DFT results

Be$_3$PbS$_4$ in No. 215 | MS-PBEl | m$_h$* (harmonic average over directions) 0.655 m_0
La$_2$PdCuO$_6$ in No. 148 | r2SCAN+rVV10 | electronic density of states near the Fermi level (within about 0.2 eV) 0.403 states/eV per atom